Calculated properties

amorphous SiO2 with 4.1 OH groups/nm², C atom (in a molecule with no bond to the surface; bonded to H, 2 C and Zr; one of 5 alike) of intact adsorbed ZrCp(NMe2)3, θ = 0.69 nm⁻² / r²SCAN+rVV10 (remark: one small patch, and a learned potential made the glass; the surface is metastable, as it has a lower form; at best metastable, as a reacted form is lower) / bond length C-H: 1.08 Å / shortest bond length C-C: 1.41 Å / longest bond length C-C: 1.42 Å / bond length C-Zr: 2.52 Å / height above the adsorbate-free surface's top heavy atom: 4.0 Å
a-InGaZnO4 cooled at a rate of 3 × 10¹² K/s, O atom (bonded to 2 In and 1 Ga; to 2 In, 1 Ga and 1 Zn without the defect; 2.88 Å from the defect) at an O vacancy holding two H (charge +2; as one H on metal and a hydroxyl; the missing O was bonded to 2 In and 1 Ga; nearest metals Ga at 1.9 Å, In at 2.0 Å, In at 2.3 Å, Ga at 3.3 Å and Zn at 3.6 Å) / HSE06 on r²SCAN geometries (remark: such values missed their lab check; a learned potential made the glass) / quadrupole coupling C_Q of ¹⁷O: 3.82 MHz